First-principles data

## WPtRu (space group P4/nmm)
GAM results
density of electronic states g(E) within roughly 0.2 eV on either side of the Fermi level: 0.677 states/eV per atom

## Rh<sub>2</sub>LiSi<sub>2</sub> (space group P4/mbm), on the lattice of Rh2PdSi2
r²SCAN results
average distance from each atom to its closest neighbor: 2.487 Å
average distance from the Li site to its 14 nearest neighbors: 2.860 Å

## Mg6SiO8 (space group Fm-3m)
PET-OMat-S (machine-learned potential) results
polycrystalline longitudinal sound velocity: 9.179 km s⁻¹
shear sound speed (polycrystalline): 5.606 km s⁻¹
elastic Debye temperature θ<sub>D</sub>: 858.1 K

## NiPdAg<sub>4</sub> (space group Pmmm)
HSE06 results
elastic Debye temperature θ<sub>D</sub>: 248.1 K